With r2SCAN with HSE06 band edges, we obtain for Ti at the Hf position in ordered Hf0.5Zr0.5O2 (Cmmm) (at the chemical-potential limit giving the lowest formation energy, Δμ(Ti) = -7.8 eV, Δμ(Hf) = -9.21 eV (elemental references)) (remark: the host itself is unstable; the chemical potentials are unsure; the defect may not keep this charge in a larger cell; not checked against measurements) a formation energy in the -4 charge state with the Fermi level at the valence band maximum of 19.88 eV.